DFT results

Q: What does MACE-MPA-0 (machine-learned potential) give for RuCo5 (Cmmm)?
A: The bulk modulus B is 201 GPa.

Q: What does PBEsol+DMFT give for cubic Mn3Ga (Fm-3m) (+3% biaxial strain in the (111) plane)?
A: The highest long-lived on-site d-electron moment in the paramagnetic (PM) phase is 2.485 Bohr magnetons and the maximum short-time (τ = 0) d-shell moment is 2.951 Bohr magnetons.

Task: estimate the HSE06 result for Sn4GeSi3 (P3m1).
Answer: average DOS within approximately ±0.2 eV of the Fermi level 0.145 states/eV per atom

Q: What does SOGGA give for the Fe-Pt-Al compound Fe2PtAl3 (P4/mmm, no. 123)?
A: The magnetization M is 0.09 μB/atom.